At the transition-state theory on HSE06-D3(BJ)//r2SCAN+rVV10 level, the reaction O-[C5H13O2Si]* + HfI4 → O-HfI3* + [C5H13O2Si]I at a full inhibitor layer of trimethoxy(propyl)silane (bound by Si(nPr)(OMe)3 + H* → SiC5H13O2* + CH4O; 2.8 per nm²), less one molecule per cell, on amorphous SiO2 with 4.1 OH per nm² (1.45 nm² cell, gas at 10 Pa) (remark: not checked against measurements; one patch of a glass that a learned potential made; the slab has a lower form; with estimated vibrations) shows a log10 of the surface reaction rate constant relative to the adsorbed state, k in s⁻¹, T = 250 °C of -8.3.
According to scalar-relativistic r2SCAN, the phosphorus–cobalt neutral-atom pair in isolation (lowest electronic state found, positive when Co carries the partial positive charge) has a dipole moment μ at an interatomic distance of 0.5 Å of 4.79 D, a dipole moment μ at an interatomic distance of 0.6 Å of 4.10 D, a dipole moment μ at an interatomic distance of 0.7 Å of 4.03 D, a dipole moment μ at an interatomic distance of 0.8 Å of 4.38 D, a dipole moment μ at an interatomic distance of 0.9 Å of 3.20 D and a dipole moment μ at an interatomic distance of 1 Å of 2.37 D.
At the DFT-PBEsol level, the band of the rock of SiH3 bonded to Si (2 modes per cell) at the reacting site before the step SiH3* → SiH* + H2(g) (at two bonded surface atoms (Si-SiH3 and Si-H)) on otherwise hydrogen-covered silicon (110) face (cell covering 1.3 square nanometres) shows an intensity-weighted centroid of the harmonic frequencies of 490 cm⁻¹.
According to PW6B95-D3(BJ)//ωB97X-D3(BJ), the protolytic elimination of CH3CHCH2 from Pt(CH2CHCH2)2 + HCOOH to form Pt(CH2CHCH2)(HCOO) in the gas phase (remark: the same calculation in ωB97M-V missed its lab check on transition metals' reaction enthalpies) has a ΔH of reaction at 298 K of -7.3 kJ mol⁻¹.
According to scalar-relativistic ωB97M-V, an isolated pair of neutral Cl and Zr atoms (lowest electronic state found, relative to the separate atoms) (remark: not checked against measurements) has an E_int at R = 0.25 Å of 7472.1 eV, an E_int at R = 0.3 Å of 4896.4 eV, an E_int at R = 0.35 Å of 3406.0 eV, an E_int at R = 0.4 Å of 2440.6 eV, an E_int at R = 0.45 Å of 1737.6 eV and an E_int at R = 0.5 Å of 1265.7 eV.
According to CCSD(T)//ωB97X-D3(BJ), the gas-phase dissociative electron attachment e⁻ + SnMeCl → SnMe⁻ + Cl (remark: not checked against measurements) has a reaction threshold energy from thermochemistry at 0 K of 3.04 eV.
According to PBEsol on HSE06 geometries, a vacancy of O next to a vacancy of Si in Si2N2O (space group Cmc21) (charge 0, spin 1, about C1 symmetry, nucleus: Si with 1 O at 1.64 Å and 3 N at 1.71 to 1.74 Å, 4.55 Å from the atom with the most spin) (remark: the ground state is unsure) has a Voronoi spin population of the atom of 0.018 electrons.
At the HSE06 on r2SCAN geometries level, a Ga atom (bonded to 4 O; 3.00 Å from the defect) at interstitial H (charge +1; as a hydroxyl; nearest metals Ga at 2.4 Å, In at 2.7 Å, Ga at 3.0 Å, Ga at 3.0 Å and In at 3.1 Å) in a-In-Ga-O (cation ratio In:Ga = 1:1) (remark: such values missed their lab check; a learned potential made the glass) shows a ⁷¹Ga quadrupole coupling constant (C_Q) of 19.9 MHz.
According to r2SCAN+rVV10//rev-vdW-DF2, the surface reaction Al(C2H5)2(ads) + IrF6(ads) → Al(C2H5)2F(ads) + IrF5(ads) on Al/Ir-terminated IrAl(110) (remark: this method puts whole depositions too far uphill; the surface itself rearranges) has a reaction energy relative to isolated adsorbed species, without coadsorbate interactions of -2.92 eV.
According to ωB97M-V//ωB97X-D3(BJ), removal of one neutral hydrogen atom from GeHI⁺ in vacuum to leave GeI⁺ (remark: not checked against measurements) has a ΔE_diss(0 K) of 1.00 eV.
At the DFT-PBEsol level, orthorhombic AuLa2 (space group Pnma, #62) (crystal structure from r2SCAN, cell edges b, a, c in order of increasing length) shows a product of bulk resistivity and electron mean free path for current along a, with constant mean free path of 18.3 ×10⁻¹⁶ Ω m², a ρλ along the b axis at constant λ of 16.4 ×10⁻¹⁶ Ω m², a ρλ along the c axis at constant λ of 36.2 ×10⁻¹⁶ Ω m² and a product of bulk resistivity and electron mean free path ρ_0λ (constant λ, conductivity averaged over directions) of 21.0 ×10⁻¹⁶ Ω m².
According to hybrid DFT (HSE06), Ta on Al's site in alpha-AlF3 (space group R-3c) has a ZPL of the conduction-band-to-defect transition (initial charge state +2) of 5.79 eV, a reorganization energy for electron capture by the q = +2 defect of 1.57 eV, a mean phonon energy E_ph for capture of an electron by the +2 charge state of 87 meV, a Huang–Rhys factor (lower bound) for electron capture in the +2 charge state of 18.1, a classical electron capture barrier ΔE_b (initial charge +2) of 2.84 eV and a PL band maximum ħω_max for radiative capture of a CBM electron in charge state +2 of 4.22 eV.
At the RPBE on rescaled r2SCAN geometries level, an isolated 1.72 nm thick (111) slab of cubic ZrN (space group Fm-3m, #225) (13-atomic-layer slab, Zr termination on both surfaces, 300 K, current ∥ [1-21]) (remark: not checked against measurements; functionals differ widely on its moments) shows a ballistic electrical conductance per unit width with a rigid -0.2 eV shift of the Fermi level of 13.5 G₀/nm, a ballistic electrical conductance per unit width with a rigid -0.1 eV shift of the Fermi level of 13.1 G₀/nm, a ballistic electrical conductance per unit width with a rigid +0.1 eV shift of the Fermi level of 13.9 G₀/nm and a ballistic electrical conductance per unit width with a rigid +0.2 eV shift of the Fermi level of 14.6 G₀/nm.
According to rev-vdW-DF2 on r2SCAN+rVV10 geometries, the reaction Si-O + H2 → Si-H + H-O of one molecule with one Si-O bond in SiCO glass without hydrogen (carbon content 9 at.%, represented by Si42C10O64) (one site chosen for a low-lying TS, d(Si–O) = 1.67 Å, ∠Si–O–Si = 158°, 4 O on the attacked Si, 2 Si on the leaving O) (remark: barely checked against measurements; the glass is a bond-switching model; probably about 0.2 eV too low, to judge by coupled cluster on molecules) has an E(TS) − E(free molecule) − E(empty glass) of 1.56 eV and an energy barrier relative to the most stable pre-reaction complex at the bond of 1.68 eV.
According to transition-state theory on RPBE//r2SCAN+rVV10, the reaction GeH4(g) → GeH3* + H* (dissociative adsorption) at the two atoms of one dimer (bare Ge and bare Ge) on clean Ge(001)-2x1 (cell cross-section 2.56 nm² parallel to the surface) (remark: r2SCAN+rVV10 missed its lab check on barriers) has a log10 of the reaction rate per free site in s⁻¹ from the gas at 1 Torr and 300 °C of -3.7, a log10 of the reaction rate per free site in s⁻¹ from the gas at 1 Torr and 400 °C of -2.7 and a log10 of the reaction rate per free site in s⁻¹ from the gas at 1 Torr and 500 °C of -1.9.
According to optB88-vdW//rev-vdW-DF2, the reaction Ti(NH)Br3* → Ti(NH)Br2* + Br* on N/Ti-terminated TiN(100) (remark: the same calculation in rev-vdW-DF2 missed its lab check) has an energy barrier for the surface reaction from the adsorbed initial state of 0.63 eV.
At the r2SCAN-D4/SMD//B3LYP-D4 with 12 explicit outer waters level, the solution equilibrium C2H6O2 ⇄ C2H5O2⁻ + H⁺ (solvent: water) (ligand, in any protonation state: ethylene glycol) (remark: the method's mean absolute error on like measurements is 2.0 log units) shows an ionisation constant pKa at 25 °C of 10.0.
According to HSE06 ΔSCF, a Si atom (bonded to 3 O at 1.61 to 1.66 Å and 1 Si at 2.51 Å; 1.2 Å from the defect's centre; 2.4 Å into the amorphous SiO2 from the Si/SiO2 interface at the channel's upper face) at an O vacancy (charge 0; 2.2 Å into the amorphous SiO2 from the Si/SiO2 interface at the channel's upper face) in a stack of Hf0.5Zr0.5O2/SiO2/Si(001) (remark: atoms' shifts narrowly missed their lab check; one small model of the interface; the frozen core made Si's shifts 12% too large in test molecules) has a Si 2p binding energy shift with respect to the same atom without the defect of -0.68 eV.
According to transition-state theory on r2SCAN-D4//PBE0-D3(BJ), the gas-phase reaction Mo(NtBu)2H(StBu) → Mo(NtBu)2 + tBuSH (remark: not checked against measurements; the saddle lies below the separated products; a ground state's spin is unsure; the program warned about an electronic state; the products need a change of spin) has a log10(k∞/s⁻¹) at 200 °C of -12.9, a log10(k∞/s⁻¹) at 300 °C of -7.0 and a log10(k∞/s⁻¹) at 400 °C of -2.9.
According to PBE0-D3(BJ)//ωB97X-D3(BJ), dissociative electron capture by Si(OH) in the gas phase to form Si⁻ and OH (remark: not checked against measurements) has a reaction threshold energy from thermochemistry at 0 K of 3.51 eV.
At the hybrid DFT (HSE06) level, Si on Zn's site with added H near the interface of amorphous Al2O3 on amorphous InGaZn4O7 (2.6 Å into the amorphous InGaZn4O7 from interface 1) (remark: one site in one model; not checked against measurements) shows a binding energy relative to interstitial H 6.9 Å into amorphous InGaZn4O7, bound positive, Fermi level at the amorphous InGaZn4O7 conduction band edge of -0.53 eV.
According to r2SCAN + SOC + Boltzmann transport with a constant relaxation time, tetragonal Ga16Co3Y4 (space group P4/mmm, #123) (DFT-r2SCAN optimised crystal structure) (remark: the same calculation in r2SCAN missed its lab check on Hall coefficients for a constant mean free path; so anisotropic that a polycrystal's value can lie far from the mean) has an ordinary R_H (B ∥ a, B → 0, 295 K) of -14.2 ×10⁻¹⁰ m³/C, an ordinary Hall coefficient R_0 in the low-field limit (T = 295 K, H ∥ c, negative for electrons) of 2.68 ×10⁻¹⁰ m³/C and an ordinary R_H at 295 K (low-field limit, directional average, negative if electron-like) of -8.58 ×10⁻¹⁰ m³/C.
At the DFT (r2SCAN) level, a vacancy–carbon defect pair (V(O)–C(O)) in α-Al2O3 (C1 geometry, q = 0) shows an average C–Al bond length over 3 bonds to the defect C of 1.868 Å and a total spin magnetic moment of 0 Bohr magnetons.
At the r2SCAN+rVV10 level, Sc on Sn's site in alpha-SnO (space group P4/nmm) shows a Bader charge on Sc for defect charge state q = +1 of 2.01 e.